Simulation summary

Task: estimate the PBEsol result for the (101) surface of MnCo3Al2 in No. 123 (5.4 Å film).
Answer: work function 4.3 eV

Task: estimate the HSE06 result for the (110) surface of ZrPtZnIn in F-43m (6.9 Å film).
Answer: work function 4.3 eV

Task: estimate the PBEsol result for the (010) surface of Ag3SeF2 in No. 71 (7.7 Å film) (remark: doubtful).
Answer: work function 5.0 eV

Task: estimate the HSE06 result for the (100) surface of Co2NiAl5 in I4mm (9.9 Å film).
Answer: work function 4.6 eV

Q: What does HSE06 give for the (100) surface of MoAs2 in No. 36 (9.7 Å film)?
A: The work function is 4.0 eV.

Q: What does PBEsol give for the (110) surface of ordered Hf0.5Zr2.5In2 in No. 123 (6.6 Å film)?
A: The work function is 3.9 eV.

Task: estimate the PBEsol result for the (10-10) surface of La6GaSb2 in P-62m (7.4 Å film).
Answer: work function 2.8 eV

Task: estimate the BEEF-vdW result for a slab model of the (311) surface of IrSn2 (about 8 Å thick).
Answer: work function 4.7 eV

Q: What does PBEsol give for the (110) surface of WAl in No. 227 (8.8 Å film)?
A: The work function is 4.8 eV.

Task: estimate the HSE06 result for the (001) surface of Y4CoAg in No. 15 (11.6 Å film).
Answer: work function 2.9 eV

Task: estimate the PBEsol result for the (010) surface of Pd4Au5 in Immm (8.5 Å film).
Answer: work function 5.0 eV

Q: What does PBEsol give for the (101) surface of Ti5Ru4Zn in No. 123 (9.0 Å film)?
A: The work function is 3.8 eV.

Q: What does HSE06 give for the (001) surface of Pd2AsSe in No. 14 (5.7 Å film)?
A: The work function is 5.1 eV.

Task: estimate the HSE03 result for the (010) surface of Fe2Co2Al7 in C2/m (3.7 Å film) (remark: doubtful).
Answer: work function 4.3 eV

Task: estimate the r2SCAN result for the (10-10) surface of CoAl5 in No. 164 (7.3 Å film).
Answer: work function 4.2 eV

Task: estimate the HSE06 result for the (010) surface of NiCuAl in No. 63 (11.7 Å film).
Answer: work function 4.6 eV

Task: estimate the HSE06 result for a slab model of the (100) surface of PdAuSn6Sb2 (about 12 Å thick (on the ordered crystal's own axes), with Pb for the outermost Sn).
Answer: work function 3.7 eV

Q: What does r2SCAN give for the (110) surface of Ta8Rh in No. 139 (13.6 Å film)?
A: The work function is 4.8 eV.

Q: What does PBEsol give for the (110) surface of V4Mo4Cr in No. 139 (19.2 Å film)?
A: The work function is 4.7 eV.

Task: estimate the HSE12 result for a slab model of the (110) surface of Sc2PdCu2 (about 12 Å thick (on the ordered crystal's own axes)).
Answer: work function 3.8 eV

Q: What does MS-PBEl give for a slab model of the (100) surface of LaIrGeN (about 10 Å thick (on the ordered crystal's own axes), with Pd for the outermost Ir)?
A: The work function is 2.8 eV.

Q: What does r²SCAN+D3(BJ) give for a sheet of IrSnSe4 in C2/m (2 layers)?
A: The work function is 5.9 eV.

Q: What does HSE06 give for a slab model of the (10-10) surface of Ti6Bi2P (about 12 Å thick (on the ordered crystal's own axes), with Sc for the outermost Ti) (remark: doubtful)?
A: The work function is 3.5 eV.

Q: What does MS-PBEl give for the (010) surface of Ti3AuAl2 in Cmmm (11.7 Å film)?
A: The work function is 4.0 eV.